Calculated properties

| Compound | Symmetry | Theory | Estimated Stokes shift of Ce³⁺ [eV] | Estimated width of each of Ce³⁺'s two emission bands at 300 K [meV] |
|---|---|---|---|---|
| BaSiN2 | Cmce | an estimate of Ce³⁺'s light (r2SCAN+U ΔSCF and a learned potential's force constants) | 0.27 | 207 |